{"compound": "Pd4Al3In5", "space_group": "P-43m", "method": "r2SCAN", "density ρ [g/cm3]": 7.409, "mean NN distance [Å]": 2.676, "unit-cell parameter a [Å]": 6.234, "mean bond length at the Al site for 4-fold coordination [Å]": 2.676, "mean bond length at the In site for 4-fold coordination [Å]": 2.714}
{"compound": "tetragonal TaTiC", "space_group": "I4_1md, no. 109", "method": "r2SCAN", "density ρ [g/cm3]": 9.915, "mean NN distance [Å]": 2.130, "unit-cell parameter a [Å]": 6.086, "c-axis lattice parameter [Å]": 8.712, "average Ta-site bond length (3 nearest neighbors) [Å]": 2.181}
{"compound": "monoclinic TlK2RbI4", "space_group": "P2/m, no. 10", "method": "r2SCAN", "density ρ [g/cm3]": 3.958, "mean NN distance [Å]": 3.552, "unit-cell parameter a [Å]": 8.760, "cell length b [Å]": 5.058, "c-axis lattice parameter [Å]": 8.789, "conventional unit cell angle β [°]": 109.4}
{"compound": "cubic double perovskite strontium magnesium molybdate", "method": "r2SCAN", "density ρ [g/cm3]": 5.280, "mean NN distance [Å]": 2.099, "unit-cell parameter a [Å]": 7.897, "mean bond length at the Sr site for 12-fold coordination [Å]": 2.793}
{"compound": "Na2HgTe2", "space_group": "I4/mmm", "method": "HSE06", "density ρ [g/cm3]": 4.463, "mean NN distance [Å]": 2.873, "unit-cell parameter a [Å]": 4.590, "c-axis lattice parameter [Å]": 17.73, "average Na-site bond length (5 nearest neighbors) [Å]": 3.277}
{"compound": "CuAg2C3N3SeS2", "space_group": "Cm", "method": "r2SCAN", "density ρ [g/cm3]": 3.221, "mean NN distance [Å]": 1.533, "unit-cell parameter a [Å]": 7.259, "cell length b [Å]": 12.43, "c-axis lattice parameter [Å]": 6.168, "conventional unit cell angle β [°]": 112.0}
{"compound": "tetragonal AlZrC2", "space_group": "P4/mmm, no. 123", "method": "r2SCAN", "density ρ [g/cm3]": 5.047, "mean NN distance [Å]": 2.222, "unit-cell parameter a [Å]": 3.245, "c-axis lattice parameter [Å]": 4.445, "average Zr-site bond length (6 nearest neighbors) [Å]": 2.270}
{"compound": "AgBC4P4", "space_group": "P-43m", "method": "r2SCAN", "density ρ [g/cm3]": 1.763, "mean NN distance [Å]": 1.644, "unit-cell parameter a [Å]": 6.492, "average distance from P to the nearest atom [Å]": 1.545}
{"compound": "triclinic TiZrHfTeS5", "space_group": "P1, no. 1", "method": "r²SCAN+D3(BJ)", "density ρ [g/cm3]": 4.798, "mean NN distance [Å]": 2.502, "unit-cell parameter a [Å]": 6.276, "cell length b [Å]": 6.279, "c-axis lattice parameter [Å]": 7.093, "mean bond length at the S site for 3-fold coordination [Å]": 2.510}
{"compound": "trigonal hafnia (HfO2)", "space_group": "P-3m1, no. 164", "method": "r²SCAN+D3(BJ)", "density ρ [g/cm3]": 8.385, "mean NN distance [Å]": 2.096, "unit-cell parameter a [Å]": 3.228, "c-axis lattice parameter [Å]": 4.620, "average Hf-site bond length (6 nearest neighbors) [Å]": 2.096, "experimental value": "HfO2 (phase not stated): density = 10.01 g/cm³"}
{"compound": "trigonal Cd3HgSeTe3", "space_group": "P3m1, no. 156", "method": "r2SCAN", "density ρ [g/cm3]": 6.160, "mean NN distance [Å]": 2.770, "unit-cell parameter a [Å]": 4.566, "c-axis lattice parameter [Å]": 14.93, "average Cd-site bond length (4 nearest neighbors) [Å]": 2.789}
{"compound": "tetragonal Pt3W", "space_group": "P4/mmm, no. 123", "method": "PBEsol", "density ρ [g/cm3]": 21.20, "mean NN distance [Å]": 2.733, "unit-cell parameter a [Å]": 2.748, "c-axis lattice parameter [Å]": 7.979, "average W-site bond length (12 nearest neighbors) [Å]": 2.735}
{"compound": "cubic Ga3InAu4Hf4", "space_group": "P-43m, no. 215", "method": "HSE06", "density ρ [g/cm3]": 12.20, "mean NN distance [Å]": 2.707, "unit-cell parameter a [Å]": 6.286, "mean bond length at the In site for 4-fold coordination [Å]": 2.766, "mean bond length at the Ga site for 4-fold coordination [Å]": 2.708}
{"compound": "SnGeO3", "space_group": "R3", "method": "r²SCAN+rVV10", "density ρ [g/cm3]": 5.320, "mean NN distance [Å]": 1.946, "unit-cell parameter a [Å]": 5.079, "c-axis lattice parameter [Å]": 20.06, "mean bond length at the Sn site for 3-fold coordination [Å]": 2.096, "mean bond length at the Ge site for 3-fold coordination [Å]": 1.918}
{"compound": "trigonal CaRbSbI6", "space_group": "P312, no. 149", "method": "r2SCAN", "density ρ [g/cm3]": 3.824, "mean NN distance [Å]": 3.125, "unit-cell parameter a [Å]": 7.959, "c-axis lattice parameter [Å]": 7.984, "average Ca-site bond length (6 nearest neighbors) [Å]": 3.134}
{"compound": "triclinic As4O2SeS3", "space_group": "P1, no. 1", "method": "r²SCAN+D3(BJ)", "density ρ [g/cm3]": 3.976, "mean NN distance [Å]": 2.101, "unit-cell parameter a [Å]": 4.389, "cell length b [Å]": 5.530, "c-axis lattice parameter [Å]": 8.876, "mean bond length at the S site for 2-fold coordination [Å]": 2.298}